ZrHfO4 (Pc, monoclinic), H_i diffusion, ordered ferroelectric, q = -1 by r2SCAN => migration barrier along [0 0 1] 0.74 eV, upper-bound migration energy E_m parallel to the (0 1 0) plane 1.85 eV, migration barrier ΔE_m in all three dimensions (upper limit) 1.98 eV
AlN (P63mc), Cr migration by the interstitial mechanism, wurtzite, charge +3, unpaired electrons: 3 by r2SCAN => migration barrier within the (0 0 1) plane 2.41 eV, migration barrier ΔE_m in all three dimensions (upper limit) 2.64 eV
HfO2, Au_i diffusion, polar orthorhombic, q = +3 by r2SCAN (remark: this method missed its lab check) => migration barrier along [0 0 1] 1.91 eV
SiO2 (P3_221, trigonal), Cu_i diffusion, α-quartz, q = +1 by r2SCAN => migration barrier along [0 0 1] 0.07 eV, migration barrier ΔE_m in all three dimensions (upper limit) 0.67 eV
Si, migration of the Bi_Si–v_Si pair, q = -1, unpaired electrons: 2 by RPA+ on HSE06's orbitals (remark: If the spin changes on the way, to 0 unpaired electrons, the barrier in r2SCAN could be as low as 1.65 eV; If the spin changes on the way, to 0 unpaired electrons, the barrier in HSE06 could be as low as 1.52 eV; The program warned of gap_may_close and lost_moment; this method missed its lab check) => 3D migration barrier 1.78 eV
Rh2NiO4 (I4_1md, tetragonal), migration of the Ni vacancy, ion charge: 2, path: the easiest by HSE06 on a learned potential's paths => migration energy barrier 0.51 eV
GaAs, Na migration by the interstitial mechanism, zinc-blende, charge +1 by RPA+ on r2SCAN's orbitals => 3D migration barrier 1.01 eV
monoclinic VTe2 (C2/m), Te migration by the vacancy mechanism, path: the easiest by r2SCAN+rVV10 on a learned potential's paths => migration energy barrier 0.77 eV
YOF (R-3m, rhombohedral), migration of the Zr_Y–v_Y pair, rhombohedral, q = -2 by r2SCAN (remark: In r2SCAN the search met a form with two or more host atoms on other elements' sites, 3.0 eV under the path's top) => migration barrier within the (0 0 1) plane 3.24 eV, highest transition-state energy among solute hops 3.24 eV
Sc2O3 (Ia-3), La migration by the vacancy mechanism, bixbyite, on Sc's site, paired with a vacancy of Sc, charge -3 by r2SCAN => 3D migration barrier 2.78 eV
MgO, Sn_i diffusion, q = +2 by r2SCAN => 3D migration barrier 1.74 eV
WS2, Fe_i diffusion, bulk 2H, q = +1, unpaired electrons: 3 by RPA+ on HSE06's orbitals (remark: The program warned of gap_may_close; this method missed its lab check) => migration energy within the (0 0 1) plane 0.37 eV
YF3 (Pnma), B migration by the interstitial mechanism, orthorhombic, charge -1, unpaired electrons: 2 by r2SCAN (remark: In HSE06 the form with 0 unpaired electrons is 0.13 eV lower, and its own barrier is 1.29 eV) => migration barrier within the (1 0 0) plane 1.22 eV, migration barrier ΔE_m in all three dimensions (upper limit) 1.43 eV
Sr5(PO4)3F (P63/m), Sr migration by the vacancy mechanism, charge: 2, path: the easiest by r2SCAN on a learned potential's paths => migration energy barrier 1.75 eV
GaP, C_i diffusion, q = +2 by RPA+ on HSE06's orbitals => 3D migration barrier 1.14 eV
SiC (F-43m, cubic), O_i diffusion, 3C, q = 0 by r2SCAN (remark: r2SCAN's barrier changed by +0.33 eV from the smaller supercell to the larger, so it may not be converged in the cell's size) => 3D migration barrier 2.85 eV